DFT results

r2SCAN+rVV10 predicts that a (0 0 1) slab of tetragonal Si15C13O4 (No. 119) has an ionization energy (IE) calculated with a semilocal XC functional of 6.53 eV and a depth of the conduction band minimum below the vacuum level in semilocal DFT of 4.54 eV. r2SCAN+U+rVV10 predicts that the (01-12) surface of TiV(PO4)3 (R-3) has an ionization energy (IE) calculated with a semilocal XC functional of 9.31 eV and a depth of the conduction band minimum below the vacuum level in semilocal DFT of 7.46 eV. r2SCAN+rVV10 gives the (110) surface of Th2Pt2PbSn (P-4m2) an ionization energy (IE) calculated with a semilocal XC functional of 4.25 eV and a depth of the conduction band minimum below the vacuum level in semilocal DFT of 3.74 eV. r2SCAN meta-GGA predicts that the (0001) surface of Ba3(AsO4)2 (R-3m) has an ionization energy (IE) calculated with a semilocal XC functional of 4.88 eV and a depth of the conduction band minimum below the vacuum level in semilocal DFT of -0.29 eV. r2SCAN+rVV10 gives a (0 1 0) slab of orthorhombic CsCaGaTe3 (cesium calcium gallium telluride) (No. 63) (remark: about 1.6 eV more on a face of like energy) an ionization energy (IE) calculated with a semilocal XC functional of 2.71 eV and a depth of the conduction band minimum below the vacuum level in semilocal DFT of 1.73 eV. r2SCAN+rVV10 predicts that a (0001) slab of hexagonal Li2CaOS (No. 194) (remark: from the mean of two faces 0.7 eV apart; about 0.6 eV more on a face of like energy) has an ionization energy (IE) calculated with a semilocal XC functional of 4.50 eV and a depth of the conduction band minimum below the vacuum level in semilocal DFT of 0.20 eV. r2SCAN+rVV10 gives a (1 0 0) slab of orthorhombic RbLiO (rubidium lithium oxide) (No. 64) an ionization energy (IE) calculated with a semilocal XC functional of 1.65 eV and a depth of the conduction band minimum below the vacuum level in semilocal DFT of -1.53 eV. r2SCAN+rVV10 gives a (0 0 1) slab of monoclinic CsMo6O16F5 (No. 5) an ionization energy (IE) calculated with a semilocal XC functional of 9.21 eV and a depth of the conduction band minimum below the vacuum level in semilocal DFT of 6.34 eV. r2SCAN+rVV10 gives a (0001) slab of rhombohedral Y2ScO3(OH)Se (No. 166) an ionization energy (IE) calculated with a semilocal XC functional of 3.00 eV and a depth of the conduction band minimum below the vacuum level in semilocal DFT of 0.58 eV. r2SCAN+rVV10 predicts that a (0 0 1) slab of monoclinic CuHfF7 (copper hafnium fluoride) (No. 4) has an ionization energy (IE) calculated with a semilocal XC functional of 11.32 eV and a depth of the conduction band minimum below the vacuum level in semilocal DFT of 9.50 eV. r2SCAN+rVV10 gives a (1 0 0) slab of monoclinic Cs6Sb2Se7 (No. 4) an ionization energy (IE) calculated with a semilocal XC functional of 3.25 eV and a depth of the conduction band minimum below the vacuum level in semilocal DFT of 1.58 eV. r2SCAN meta-GGA gives a (0 0 1) slab of orthorhombic Ca2NF (No. 59) an ionization energy (IE) calculated with a semilocal XC functional of 1.94 eV and a depth of the conduction band minimum below the vacuum level in semilocal DFT of -0.54 eV. r2SCAN+rVV10 gives a (0 1 0) slab of monoclinic Tl2HgCdInTa3O14 (No. 15) (remark: from the mean of two faces 0.6 eV apart; a learned potential puts a cut that couldn't be used 0.15 J/m² lower) an ionization energy (IE) calculated with a semilocal XC functional of 7.54 eV and a depth of the conduction band minimum below the vacuum level in semilocal DFT of 6.20 eV. r2SCAN+rVV10 gives a (1 0 0) slab of monoclinic CsMgScSe2S (No. 10) (atoms: as cut) an ionization energy (IE) calculated with a semilocal XC functional of 4.58 eV and a depth of the conduction band minimum below the vacuum level in semilocal DFT of 3.19 eV. r2SCAN+rVV10 gives a (1 0 1) slab of tetragonal KNa2NbS4 (potassium sodium niobium sulfide) (No. 114) (against: InP) (remark: about 1.8 eV more on a face of like energy) an ionization energy (IE) calculated with a semilocal XC functional of 4.51 eV and a depth of the conduction band minimum below the vacuum level in semilocal DFT of 2.20 eV. r2SCAN+rVV10 predicts that a (0001) slab of rhombohedral Na2Hf(BO3)2 (No. 148) has an ionization energy (IE) calculated with a semilocal XC functional of 4.85 eV and a depth of the conduction band minimum below the vacuum level in semilocal DFT of -0.65 eV. r2SCAN+rVV10 predicts that a (1 0 0) slab of orthorhombic SrSiO3 (No. 63) has an ionization energy (IE) calculated with a semilocal XC functional of 6.30 eV and a depth of the conduction band minimum below the vacuum level in semilocal DFT of 1.09 eV. r2SCAN+rVV10 gives a (1 1 1) slab of triclinic LiMoO3 (lithium molybdenum oxide) (No. 2) (against: TiO2) an ionization energy (IE) calculated with a semilocal XC functional of 4.69 eV and a depth of the conduction band minimum below the vacuum level in semilocal DFT of 3.47 eV. r2SCAN+rVV10 predicts that the (100) surface of HfNF (Pmmn) (atoms: as cut) has an ionization energy (IE) calculated with a semilocal XC functional of 4.24 eV and a depth of the conduction band minimum below the vacuum level in semilocal DFT of 1.55 eV. r2SCAN+rVV10 predicts that the (0001) surface of (H3O)CdCl2F (P-3m1) has an ionization energy (IE) calculated with a semilocal XC functional of 8.30 eV and a depth of the conduction band minimum below the vacuum level in semilocal DFT of 4.09 eV. r2SCAN+rVV10 gives the (10-14) surface of CsPrTe2 (R-3m) (against: GaAs) (remark: 4f levels left out) an ionization energy (IE) calculated with a semilocal XC functional of 4.56 eV and a depth of the conduction band minimum below the vacuum level in semilocal DFT of 3.04 eV. r2SCAN meta-GGA gives a (0001) slab of rhombohedral SrB2S4 (No. 148) an ionization energy (IE) calculated with a semilocal XC functional of 7.29 eV and a depth of the conduction band minimum below the vacuum level in semilocal DFT of 3.97 eV. r2SCAN+rVV10 gives the (001) surface of KNaAl2Te2S2 (C2/c) (against: water) an ionization energy (IE) calculated with a semilocal XC functional of 5.54 eV and a depth of the conduction band minimum below the vacuum level in semilocal DFT of 3.02 eV. r2SCAN meta-GGA gives a (0001) slab of trigonal LaHfTaO6 (lanthanum hafnium tantalum oxide) (No. 149) (against: SiC) (remark: about 2.2 eV more on a face of like energy) an ionization energy (IE) calculated with a semilocal XC functional of 5.21 eV and a depth of the conduction band minimum below the vacuum level in semilocal DFT of 0.41 eV.